GW (G0W0@HSE06) gives AgCdInSe3 in Cm a computed Eg of 1.17 eV.